compound & case & theory & Mo-F distance at the transition state (a bond that the reaction forms) [Å] & Mo-F distance at the transition state (a bond that the reaction breaks, shorter of two) [Å] & Mo-F distance at the transition state (a bond that the reaction breaks, longer of two) [Å] & lower bound on the transition state's imaginary frequency [cm-1] \\
\hline
Mo(110) with a terrace F density of 3.6 per nm² & etch step *MoO + *F → MoOF(g) (the Mo is an adatom, and takes F from the terrace), 1.12 nm² slab cell & r2SCAN+rVV10 & 2.40 & 2.50 & 2.85 & 149 \\